Computed values

Compound & Symmetry & System & Functional & Remark & E_surf [J/m²] & experiment \\
\hline
Ga4AlP5 & I-4m2 & (100) surface, 5.8 Å film & PBEsol & - & 0.96 & - \\
monoclinic B3Al2As5(100) slab & C2, no. 5 & slab thickness = 8.2 Å & r2SCAN & - & 1.53 & - \\
tetragonal HfZrO4(110) slab & I4_1/a, no. 88 & slab thickness = 7.1 Å & SevenNet-0 (machine-learned potential) & - & 0.95 & - \\
rhombohedral In2Al3P2As3(11-20) slab & R3m, no. 160 & slab thickness = 4.1 Å & SevenNet-l3i5 (machine-learned potential) & - & 0.51 & - \\
CaGaGeH & P3m1 & (11-20) surface, 10.4 Å film & PET-OMat-S (machine-learned potential) & - & 0.72 & - \\
monoclinic AlGaAs2(010) slab & Cm, no. 8 & slab thickness = 17.9 Å & PET-OMAD-S (machine-learned potential) & - & 0.65 & - \\
low quartz (SiO2) & - & (10-10) face, slab thickness = 10.0 Å & PBEsol & - & 2.01 & surface energy = 1.03 J/m² (quartz, single crystal, (10-10) face, fracture surface energy, may include dissipation, double cantilever beam cleavage) \\
cubic CdF2(110) slab & - & slab thickness = 9.5 Å & LDA & doubtful: it includes the strain energy of another functional's geometry & 0.81 & - \\
tetragonal Pd4S(100) slab & P-42_1c, no. 114 & slab thickness = 5.2 Å & CHGNet 0.3.0 (machine-learned potential) & - & 0.54 & - \\
monoclinic CdHfO3(001) slab & C2/m, no. 12 & slab thickness = 14.1 Å & LDA & doubtful: it includes the strain energy of another functional's geometry & 1.14 & - \\
Mg3ZnO4 & R-3m & (11-20) surface, 7.5 Å film & SevenNet-0 (machine-learned potential) & - & 2.00 & - \\
Fe3Co2Ni & P-3m1 & (11-20) surface, 4.0 Å film & SevenNet-l3i5 (machine-learned potential) & - & 1.77 & - \\
orthorhombic HfMoP2(010) slab & Imm2, no. 44 & slab thickness = 5.1 Å & PET-MAD-S 1.6 (machine-learned potential) & - & 2.50 & - \\
trigonal YAlN2(11-20) slab & P3m1, no. 156 & slab thickness = 5.2 Å & PBE & doubtful: it includes the strain energy of another functional's geometry & 1.03 & - \\
orthorhombic Cd2SnO4(010) slab & - & slab thickness = 14.9 Å & SevenNet-l3i5 (machine-learned potential) & - & 0.79 & - \\
orthorhombic TiO2(001) slab & Pnma, no. 62 & slab thickness = 4.5 Å & rSCAN & doubtful: it includes the strain energy of another functional's geometry & 0.83 & TiO2 (rutile, P42/mnm): mean surface energy = 2.2 J/m² (surface enthalpy) \\
hexagonal WN(10-10) slab & P6_3mc, no. 186 & slab thickness = 7.6 Å & PET-OMat-S (machine-learned potential) & - & 1.20 & - \\
tetragonal LaC2 & I4/mmm & (110) surface, 5.6 Å film & PET-OMat-S (machine-learned potential) & - & 0.55 & - \\
Cd5HgSe3Te3 & Cm & (010) surface, 13.4 Å film & PBEsol & - & 0.27 & - \\
cubic Li2IrGa(110) slab & F-43m, no. 216 & slab thickness = 6.3 Å & SevenNet-0 (machine-learned potential) & - & 0.81 & - \\
monoclinic SnSiO4(100) slab & C2, no. 5 & slab thickness = 10.0 Å & PBE & - & 1.29 & - \\
rhombohedral Ge2TeSe(11-20) slab & R3m, no. 160 & slab thickness = 4.0 Å & PET-OMat-S (machine-learned potential) & - & 0.17 & - \\
clinopyroxene MgGeO3(001) slab & C2/c, no. 15 & slab thickness = 7.7 Å & PBE+D3(BJ) & doubtful: it includes the strain energy of another functional's geometry & 1.56 & - \\
rhombohedral Pb5S4Te(11-20) slab & R-3m, no. 166 & slab thickness = 6.5 Å & optB86b-vdW & doubtful: it includes the strain energy of another functional's geometry & 0.70 & - \\